DFT results

When Mo-site Pt in amorphous Mo2C (mean value over the sites sampled) is calculated with PBEsol on r2SCAN geometries (remark: not checked against measurements; a learned potential made the glass; sites were chosen for an easy hop of the host's atom), the migration barrier into a neighboring Mo vacancy is 0.76 eV.